{"formula": "reaction Mo((CH3)3CN)2Cl2* → Mo(CH3C(CH2)(CH3)N)((CH3)3CN)Cl2* + H* on Mo(110) precovered with 5.7 CH3 per nm²", "case": "cell cross-section 1.75 nm^2", "xc": "optB88-vdW//rev-vdW-DF2", "remark": "the same calculation in rev-vdW-DF2 missed its lab check on clean surfaces' barriers", "energy of the transition state relative to the gas-phase reactant [eV]": -1.81, "energy of the transition state less that on the clean surface, both relative to the gas [eV]": 2.92}
{"formula": "hexagonal GaN", "case": "Sc–N defect pair (Sc_{Ga}–N_{i}), charge 0, C1 but nearly Cs symmetry, local vibrational mode: the 3rd highest of 3, in a phonon gap", "xc": "DFT-r2SCAN", "share of the mode's kinetic energy (on an N 1.34 Å from the defect's N)": 0.38, "share of the mode's kinetic energy (on a Ga 1.84 Å from the defect's N)": 0.22, "share of the mode's kinetic energy (on the defect's N)": 0.17, "share of the mode's kinetic energy (on a Sc 2.00 Å from the defect's N)": 0.10}
{"formula": "F on O's site in amorphous In-Ga-Zn oxide (In:Ga:Zn = 1:3:2)", "case": "mean over sites", "xc": "HSE06 (relaxed in HSE06)", "remark": "a learned potential made the glass; not checked against measurements; a lower hop is often missed; one hop doesn't show how mobile it is; the sites that gave a value needn't be typical", "lowest single-hop barrier (charge +1, F moves to another place) [eV]": 1.63}
{"formula": "amorphous Ga-Zn oxide (Ga:Zn = 1:5)", "case": "O atom (bonded to 1 Ga and 3 Zn; 3.08 Å from the defect) at an O vacancy holding one H (charge +1; as H on metal; the missing O was bonded to 4 Zn; nearest metals Zn at 1.9 Å, Zn at 2.0 Å, Zn at 2.0 Å, Zn at 2.4 Å and Zn at 3.1 Å)", "xc": "LAK on r²SCAN geometries", "remark": "such values missed their lab check; a learned potential made the glass", "quadrupole coupling C_Q of ¹⁷O [MHz]": 5.04}
{"formula": "amorphous ternary oxide containing gallium and zinc in a mole ratio of 2 to 1", "case": "O atom (bonded to 3 Ga; 3.65 Å from the defect) at interstitial H (charge -1; as a hydroxyl; nearest metals Ga at 2.4 Å, Zn at 2.6 Å, Zn at 2.7 Å, Zn at 3.1 Å and Ga at 3.2 Å)", "xc": "HSE06 on r²SCAN geometries", "remark": "such values missed their lab check; a learned potential made the glass; metals trap two of the electrons", "quadrupole coupling C_Q of ¹⁷O [MHz]": 5.03}
{"formula": "hydroxylated α-cristobalite SiO2(101) with 4.9 single silanols per nm²", "case": "reaction O-Ni(C5H5)* + NH3 → O-Ni(NH2)* + CpH (co-reactant's ligand exchange; following O-H* + NiCp2 → O-Ni(C5H5)* + CpH; the grafted Ni is bonded to one O of the surface), periodic surface cell, 1.63 nm²", "xc": "r²SCAN+rVV10", "zero-point correction to the activation barrier (from the adsorbed state) [eV]": -0.15, "zero-point correction to the transition-state energy (relative to the separated reactants) [eV]": -0.03, "zero-point correction to the adsorption energy before reaction [eV]": 0.12, "zero-point correction to the reaction energy (from the separated reactants to the separated products) [eV]": 0.00}
{"formula": "SiH(CH3)3 on Ru(0001) precovered with C5HF6O2 (hfac) at 1.3 per nm²", "case": "1.59 nm² cell, hfac: hexafluoroacetylacetonate", "xc": "rev-vdW-DF2", "remark": "this method missed its lab check on clean surfaces; an adsorbed state may be short-lived; it may split as it lands", "adsorption energy (negative if bound) [eV]": -1.27}
{"formula": "elementary step CHCHCHCHCH* + O* → CHCHCCHCH* + OH* on Ir(100)", "xc": "RPBE//rev-vdW-DF2", "remark": "not checked against measurements", "reaction energy (each species adsorbed separately) [eV]": -0.84}
{"formula": "nickel interstitial in amorphous Zr2Al2O7", "case": "E_F = E_g/2 above the VBM", "xc": "r²SCAN+rVV10 on r²SCAN geometries", "remark": "not checked against measurements; a learned potential made the glass", "most stable charge state [e]": 2}
{"formula": "Mo(110)/m-HfO2(010)/Mo(110) stack with 5.6 extra O atoms per nm²", "case": "Si on Mo's site (0.4 Å into the electrode from the electrode's outer plane; nearest its centre are Si at 0.0 Å, Mo at 2.5 Å and Mo at 2.5 Å) in a stack", "xc": "PBEsol on r²SCAN geometries", "remark": "atoms' shifts narrowly missed their lab check; one small model of the interface; includes a wider rearrangement of the stack", "initial-state O 1s binding-energy shift caused by the defect (one atom 2.9 Å from the defect's centre) [eV]": -0.31, "initial-state Mo 3d binding-energy shift caused by the defect (one atom 3.1 Å from the defect's centre, the lower in value of 2 sorts there) [eV]": -0.15, "initial-state Mo 3d binding-energy shift caused by the defect (one atom 3.1 Å from the defect's centre, the higher in value of 2 sorts there) [eV]": -0.05, "initial-state Mo 3d binding-energy shift caused by the defect (one atom 3.3 Å from the defect's centre) [eV]": 0.13, "initial-state O 1s binding-energy shift caused by the defect (one atom 3.4 Å from the defect's centre) [eV]": -0.86, "initial-state O 1s binding-energy shift caused by the defect (one atom 3.5 Å from the defect's centre) [eV]": -0.01}
{"formula": "pre-reactive complex in the gas-phase insertion reaction of CoCl2 with SiCl2 to give Co(SiCl3)Cl", "case": "total spin 3/2", "xc": "ωB97M-V//ωB97X-D3(BJ)", "remark": "not checked against measurements", "enthalpy at 298 K relative to the separated reactants [kJ/mol]": -118.0}
{"formula": "boron-doped R3m InGaZnO4 with a dopant concentration of 3.1×10²¹ cm⁻³ (25% of the zinc sites)", "case": "non-SOC calculation, crystal with distinct Ga and Zn layers, ordered array of charge-neutral dopants, local symmetry C_s, undoped lattice constants from r2SCAN", "xc": "LAK on r²SCAN geometries", "remark": "not checked against measurements; the host is distorted throughout the cell; another form is close in energy, and other methods may prefer it", "number of free electrons per dopant": 1}
{"formula": "chlorine-terminated germanium (100) in the 2×1 reconstruction (one Cl at each end of every dimer)", "case": "recoil ejection of GeCl from the surface, kick 25° from the outward normal at a random open azimuth to GeCl as a whole, 3 Ge-Ge bonds to the surface, Ge 2.03 Å below the highest atom, 1.28 nm² cell at 0 K, one trajectory at 6.356 eV recoil", "xc": "r²SCAN molecular dynamics", "angle of its flight from the normal (as the GeCl2 comes clear) [degrees]": 44, "kinetic energy of its lateral motion (as the GeCl2 comes clear) [eV]": 0.41, "kinetic energy of its rotation and vibration (as the GeCl2 comes clear) [eV]": 0.36, "kinetic energy of the slab (as the GeCl2 comes clear) [eV]": 0.58, "largest displacement in the slab (as the GeCl2 comes clear) [Å]": 1.46}
{"formula": "Hf1 O4 Zr1", "sg": "Pc", "case": "Al–Ti defect pair (Al_{Hf}–Ti_{Hf}), polar orthorhombic phase, Hf and Zr in alternate (001) planes, charge 0, spin 1/2, about C1 symmetry, nucleus: O with 1 Al at 2.02 Å, 1 Hf at 2.05 Å, 1 Zr at 2.19 Å and 1 O at 2.26 Å, 2.26 Å from the atom with the most spin", "xc": "PBEsol on HSE06 geometries", "remark": "a lower, rearranged state exists", "isotropic ¹⁷O hyperfine coupling a [MHz]": -44.6, "axial ¹⁷O hyperfine coupling b (A∥ = a + 2b) [MHz]": -43.4, "quadrupole coupling eQVzz/h of ¹⁷O [MHz]": -3.45, "net spin on the atom (in its Voronoi cell) [electrons]": 0.277}
{"formula": "hexagonal La2O3", "sg": "P-3m1", "case": "Ge–Si defect pair (Ge_{La}–Si_{La}), -1 charge state, S = 1/2, symmetry close to C1", "xc": "DFT-HSE06", "remark": "this charge is never the stable one", "net spin on all the Ge atoms [electrons]": 0.52, "net spin on all the La atoms [electrons]": 0.17, "net spin on all the O atoms [electrons]": 0.31, "net spin on all the Si atoms [electrons]": 0.00}
{"formula": "the aqueous reaction C2H8O2Si2 (SMILES C[Si]1(C)O[SiH2]O1) + H2O → Si(OH)(CH3)2(OSiH2OH)", "case": "undissociated molecules at 1 mol/L in pure water, no explicit solvent", "xc": "ωB97M-V/SMD//B3LYP-D4", "remark": "checked against only a few measurements", "Gibbs energy of reaction at 25 °C [kJ/mol]": -78.6, "electronic energy of reaction [kJ/mol]": -103.8}
{"formula": "Ce1 O2", "sg": "Fm-3m", "case": "fluorite structure, uniaxial tension along [100], all other stress components relaxed", "xc": "RPBE", "remark": "past the first instability in r2SCAN", "true tensile stress (at 7.5% tensile strain) [GPa]": 19.3, "true tensile stress (at 10% tensile strain) [GPa]": 25.0, "true tensile stress (at 12.5% tensile strain) [GPa]": 30.5, "true tensile stress (at 15% tensile strain) [GPa]": 35.6, "true tensile stress (at 17.5% tensile strain) [GPa]": 40.3, "true tensile stress (at 20% tensile strain) [GPa]": 44.5}
{"formula": "m-ZrO2", "case": "Tc substituting for Zr, charge +1, spin 1, about C1 symmetry, nucleus: Zr with 7 O at 2.04 to 2.28 Å, 3.43 Å from the atom with the most spin", "xc": "DD-PBE0 on HSE06 geometries", "net spin on the atom (in its Voronoi cell) [electrons]": 0.004}
{"formula": "amorphous In-Ga oxide (In:Ga = 2:1)", "case": "O atom (neighbours Ga at 1.92 Å (which has 3 O), In at 2.19 Å (6 O), In at 2.21 Å (5 O), In at 2.42 Å (6 O); 2.7 Å from the defect) at an O vacancy (charge 0; the missing O was bonded to 2 In and 2 Ga; nearest metals Ga at 1.6 Å, Ga at 1.7 Å, In at 2.6 Å, In at 2.8 Å and Ga at 3.4 Å)", "xc": "r²SCAN with half a core hole", "remark": "such values missed their lab check; a learned potential made the glass; includes a lasting rearrangement of the glass", "shift of the onset of the O K-edge absorption (relative to the same atom without the defect) [eV]": -0.55, "shift of the centroid of the O K-edge absorption (relative to the same atom without the defect) [eV]": -0.01}
{"formula": "hydroxylated wurtzite ZnO(0001), with 5.6 bridging OH per nm²", "case": "O atom (bonded to C; accepting an H bond from O) of intact adsorbed acetylacetone (enol), coverage 0.92 per nm²", "xc": "HSE06 ΔSCF on r²SCAN+rVV10 geometries", "remark": "not checked against measurements; the slab has an unscreened polarization field; at best metastable, as a reacted form is lower; a bond of the surface opens", "core-level O 1s binding-energy shift (relative to O bonded to C in gaseous Hacac) [eV]": -2.63}
{"formula": "[Ce(H3SiO4)(OH)(H2O)6]²⁺(aq)", "case": "square antiprismatic, singlet, ligand bound by 1 O, protonated at O ×3; ligand, in any protonation state: silicate", "xc": "B3LYP-D4/C-PCM with 12 explicit outer waters", "mean bond length from Ce to the ligand's O [Å]": 2.154, "mean bond length from Ce to hydroxide [Å]": 2.085, "mean bond length from Ce to water [Å]": 2.551, "number of hydrogen bonds donated to the outer waters": 13, "number of hydrogen bonds accepted from the outer waters": 3}
{"formula": "V_Ge center in the near-interface region of SiO2-on-Si0.75Ge0.25(110) with Si0.75Ge0.25 strained in plane to Si", "case": "interface 1, 6.8 Å on the Si0.75Ge0.25 side, 1 Ge + 3 Si coordination at the site, E_F = E_V of Si0.75Ge0.25, vs. Ge", "xc": "DFT-r2SCAN", "remark": "one site in one model; the defect moves or rebonds away from this site; not checked against measurements", "formation energy (charge -3) [eV]": 5.18}
{"formula": "oxygen vacancy (V_O) close to the interface between amorphous HfO2 and amorphous SiO2 (model 2)", "case": "1.0 Å into the amorphous HfO2 from interface 1, total charge +2, reaction: H in the O vacancy + H on a nearby anion → the vacancy + H2", "xc": "r²SCAN + transition-state theory with a kT/h prefactor", "remark": "one path at one site in one model; the reactants have a lower arrangement; not checked against measurements", "log10 of the zero-point-corrected forward rate per second (at 125 °C)": 6.3, "log10 of the zero-point-corrected forward rate per second (at 400 °C)": 9.3}
{"formula": "hydroxylated α-Al2O3(0001) slab carrying 5.1 terminal OH and 5.1 bridging OH groups per square nanometre", "case": "reaction O-H* + MgCp2 → O-Mg(C5H5)* + CpH (first ligand exchange), slab area 1.37 nm² per cell", "xc": "transition-state theory on HSE06-D3(BJ)//r²SCAN+rVV10", "remark": "r2SCAN+rVV10 missed its lab check on barriers; other bonds change too", "log10 of the rate constant of crossing the barrier in s⁻¹ (from the adsorbed state, 100 °C)": 4.5, "log10 of the rate constant of crossing the barrier in s⁻¹ (from the adsorbed state, 200 °C)": 6.2, "log10 of the rate constant of crossing the barrier in s⁻¹ (from the adsorbed state, 300 °C)": 7.3, "log10 of the rate constant of crossing the barrier in s⁻¹ (from the adsorbed state, 400 °C)": 8.0}